First-principles data

| crystal | symmetry | theory | result |
|---|---|---|---|
| AuBiAs | P3m1, #156 | DFT (r2SCAN) | N(EF) with SOC 0.47 per eV per atom |
| Pd14CuGa | Amm2, #38 | DFT (r2SCAN) | electron occupation of the 4p subshell per gallium atom 2.1; centre of gravity of the occupied Ga 4p states with respect to the Fermi energy -3.92 eV |
| Sc3Rh2Cu | P4/mmm, #123 | DFT (r2SCAN) | unscreened intraband plasma energy 5.04 eV; smallest eigenvalue of the unscreened plasma frequency tensor 4.77 eV; ħω of the lowest plasmon 11.56 eV; localized surface plasmon resonance quality factor −ε1/ε2 at 633 nm 0.61; absorptance averaged over the solar spectrum in the opaque limit 41 %; VLT (10 nm film) 48 % |
| La3CI5 | P-1 | r²SCAN+rVV10 | C11 35.7 GPa; C12 10.8 GPa; C13 9.8 GPa; C22 45.0 GPa; C23 11.4 GPa; C33 39.9 GPa |
| MnGaAlSe4 | I-4, #82 | r²SCAN + SOC | magnetocrystalline anisotropy coefficient 0.070 MJ/m³; magnetocrystalline energy 0.075 meV per magnetic atom |
| Zr3Co2PtAl3 | P-62m, #189 | DFT (r2SCAN) | absorptive part of the interband relative permittivity at 3 eV 15; absorptive part of the interband relative permittivity at 5 eV 9.9 |
| ZrRh4Zn2In | P4/mmm, #123 | DFT (r2SCAN) | first-neighbor distance r(Rh–In) 2.69 Å; first-neighbor distance r(Rh–Zn) 2.69 Å; first-neighbor distance r(Zr–Rh) 2.70 Å |
| K3CeSc3Se8 | R-3m, #166 | r²SCAN+rVV10 | electron density-of-states effective mass 31 m_e; effective density of states at the conduction band edge at 300 K 4.3e+21 per cm³; CB1–CB2 separation 0.18 eV; hole effective mass mh* 1.0 m_e; m*_DOS,h 2.4 m_e; VB effective density of states at 300 K 9.3e+19 per cm³ |
| Nb2V3W2 | C2/m | DFT (r2SCAN) | electron occupation of the 4d subshell per niobium atom 4.4; centre of gravity of the occupied Nb 4d states with respect to the Fermi energy -1.83 eV; electron occupation of the 3d subshell per vanadium atom 3.9; centre of gravity of the occupied V 3d states with respect to the Fermi energy -1.39 eV; electron occupation of the 5d subshell per tungsten atom 5.0; centre of gravity of the occupied W 5d states with respect to the Fermi energy -2.34 eV |
| Rb2Na(O2)4 | C2/m | DFT (r2SCAN) | net spin moment 0.45 Bohr magnetons per atom |
| TlHgSbS3 | P21/m | r²SCAN+rVV10 | formation energy per atom -0.29 eV per atom |
| Cs2TlCrF6 | Fm-3m, #225 | hybrid DFT (HSE06) | size of the largest magnetic moment inside any chromium atomic sphere 2.44 Bohr magnetons |
| Co2SiP | P21/c | DFT (r2SCAN) | unscreened intraband plasma energy 2.73 eV; smallest eigenvalue of the unscreened plasma frequency tensor 2.05 eV; ħω of the lowest plasmon 22.01 eV; absorptance averaged over the solar spectrum in the opaque limit 52 %; VLT (10 nm film) 23 %; width of the hyperbolic frequency range 0.00 eV |
| MgCuAu14 | P4/mmm, #123 | DFT (r2SCAN) | mean Bader atomic volume of magnesium 5.5 Å³; mean Bader atomic volume of copper 11.7 Å³; mean Bader atomic volume of gold 18.3 Å³ |
| Cs2PuI2Br4 | I4/mmm | r²SCAN+rVV10 shifted to the HSE06 gap | calculated E_onset − Eg 0.46 eV; direct-transition absorption onset at α = 10 × 10⁴ cm⁻¹ 2.81 eV; direct absorption coefficient at 589 nm 0.00 per μm; ideal solar conversion efficiency of a 0.5 micron thick PV cell without phonon-assisted absorption 13.1 % |
| Mg8Pt2Ag | C2/m | DFT (r2SCAN) | volume-normalized absorption cross section of a small nanosphere in water (400–700 nm) 15 μm²/μm³; volume-normalized absorption cross section of a small nanosphere in water (700–1350 nm) 2.7 μm²/μm³ |
| K2LaPuS4 | P2/m | r²SCAN+rVV10 shifted to the HSE06 gap | calculated E_onset − Eg 0.38 eV; direct-transition absorption onset at α = 10 × 10⁴ cm⁻¹ 3.51 eV; direct absorption coefficient at 589 nm 0.00 per μm; ideal solar conversion efficiency of a 0.5 micron thick PV cell without phonon-assisted absorption 9.7 % |
| Zr4Ni2Ga5 | P2/m, #10 | DFT (r2SCAN) | intraband plasma frequency 3.43 eV; rms Fermi velocity ⟨v_F²⟩^(1/2) 4.02 ×10⁵ m/s; electrical resistivity times electron MFP 18.2 ×10⁻¹⁶ Ω m²; minimum plasma frequency 2.61 eV; maximum Drude plasma frequency 4.26 eV; best-axis ρλ 12.5 ×10⁻¹⁶ Ω m² |
| CaTaGe3 | P63/mmc | DFT (r2SCAN) | magnitude of the Ta quadrupole coupling constant 1580 MHz; maximum tantalum nuclear quadrupole resonance (NQR) frequency 339 MHz; principal EFG component Vzz at the Ge site 4.61 ×10²¹ V/m²; germanium electric field gradient (EFG) asymmetry parameter 0.41; magnitude of the Ge quadrupole coupling constant 21.8 MHz; maximum germanium nuclear quadrupole resonance (NQR) frequency 3.59 MHz |
| Pd2Pt3In2 | C2/m, #12 | DFT (r2SCAN) | C11 249 GPa; C12 173 GPa; C13 139 GPa; C22 221 GPa; C23 143 GPa; C33 228 GPa |
| MgIrIn4 | I4/mcm, #140 | DFT (r2SCAN) | Re(ε) at 633 nm 4.1; imaginary part of the dielectric constant at a wavelength of 633 nm 17 |
| C14H18Co2N2O14 | P-1, #2 | r²SCAN+U+rVV10 | electron occupation of the 2p subshell per carbon atom 2.4; occupied C 2p band center relative to the valence band maximum -5.33 eV; electron occupation of the 2p subshell per oxygen atom 4.9; occupied O 2p band center relative to the valence band maximum -3.88 eV |
| K2GeSe3 | P-1 | r²SCAN+rVV10 | hole band mass in a direction inclined at 22° to [100] 1.2 m_e; hole eff. mass (13° from [1−11]) 4.2 m_e; hole eff. mass (19° from [1−1−1]) 10 m_e |
| Ni5RuGa6 | Cmmm, #65 | DFT (r2SCAN) | electron occupation of the 3d subshell per nickel atom 8.9; centre of gravity of the occupied Ni 3d states with respect to the Fermi energy -2.23 eV; electron occupation of the 4d subshell per ruthenium atom 7.6; centre of gravity of the occupied Ru 4d states with respect to the Fermi energy -2.74 eV; electron occupation of the 4s subshell per gallium atom 1.0; centre of gravity of the occupied Ga 4s states with respect to the Fermi energy -7.95 eV |